First-principles data

* 4H-SiC in P63mc, C on Si's site next to O on C's site, 4H polytype, charge +2, Cs symmetry, local vibrational mode: the 2nd highest of 2: DFT-r2SCAN (remark: may lie within the host's longitudinal optical band) KE(defect C)/KE(mode) 0.52, modal kinetic energy fraction (one C at 1.53 Å from the defect C) 0.14, fractional contribution to the mode's kinetic energy from one C neighbor 1.52 Å from the defect C (top contributor of 2 such neighbors) 0.11, E_kin(atom)/E_kin(mode) for C at 1.52 Å from the defect C (smaller ratio of 2 such atoms) 0.07, polar angle θ of the displacement relative to c (defect C) 22 °
* orthorhombic HfO2 in Pca2_1, no. 29, N_O-H_i associate, charge 0, at a 3-fold site of O, C1 symmetry, local vibrational mode: the highest of 3, mainly a stretch of N-H: DFT-r2SCAN KE(defect H)/KE(mode) 0.94, KE(defect N)/KE(mode) 0.06
* α-quartz SiO2 in P3221, C on Si's site next to P on Si's site, charge +1, C1 symmetry, local vibrational mode: the 2nd highest of 4: DFT-r2SCAN KE(defect C)/KE(mode) 0.66, modal KE fraction (O neighbour, 1.29 Å from defect C) 0.14, modal KE fraction (O neighbour, 1.28 Å from defect C) 0.12, modal KE fraction (O neighbour, 1.27 Å from defect C) 0.04, polar angle θ of the displacement relative to c (defect C) 66 °
* c-Si, C_i-H_i associate, charge -1, C1 symmetry, local vibrational mode: the 2nd highest of 6, a bend or wag of H across its bond to C: DFT-r2SCAN KE(defect H)/KE(mode) 0.89, KE(defect C)/KE(mode) 0.10, displacement angle θ relative to ⟨110⟩ (defect H) 13 °